{"formula": "KNaLi2Se2", "sg": "P4mm", "xc": "PBEsol", "bulk modulus [GPa]": 28}
{"formula": "S₃SeTe₄W₄", "sg": "Cm", "xc": "HSE06+D3(BJ)", "bulk modulus [GPa]": 63}
{"formula": "Cs3SbTe3", "sg": "R3m", "xc": "MACE-MPA-0 (machine-learned potential)", "bulk modulus [GPa]": 5}
{"formula": "Ag₈Ge", "sg": "I4/mmm", "xc": "SevenNet-0 (machine-learned potential)", "bulk modulus [GPa]": 89}
{"formula": "Te₂TlY", "sg": "R3m", "xc": "PET-OMat-S (machine-learned potential)", "bulk modulus [GPa]": 30}
{"formula": "GeInTe₃", "sg": "P-31m", "xc": "rVV10", "bulk modulus [GPa]": 32}
{"formula": "Cu₃Fe", "sg": "P4/mmm", "xc": "PBEsol", "bulk modulus [GPa]": 167}
{"formula": "Ti3Te", "sg": "Pm-3n", "xc": "PBEsol", "bulk modulus [GPa]": 129}
{"formula": "GePd₃Sr₂", "sg": "R-3m", "xc": "PBEsol", "bulk modulus [GPa]": 89}
{"formula": "CuPb₂S₃", "sg": "Immm", "xc": "HSE06", "bulk modulus [GPa]": 57}
{"formula": "Al₂As₃GaInSb", "sg": "Cm", "xc": "PET-OMAD-S (machine-learned potential)", "bulk modulus [GPa]": 57}
{"formula": "Cd6Se3Te2S", "sg": "P31m", "xc": "PBEsol", "bulk modulus [GPa]": 49}
{"formula": "AlAsGaSb", "sg": "R3m", "xc": "PBEsol", "bulk modulus [GPa]": 58}
{"formula": "H₂HfSSe", "sg": "C2/m", "xc": "SevenNet-0+D3(BJ) (machine-learned potential)", "bulk modulus [GPa]": 35}
{"formula": "Cu₃Pd₃V₂", "sg": "C222", "xc": "MACE-MPA-0 (machine-learned potential)", "remark": "not the ground state", "bulk modulus [GPa]": 152}
{"formula": "PtTi₂V", "sg": "P4/mmm", "xc": "PBEsol", "bulk modulus [GPa]": 182}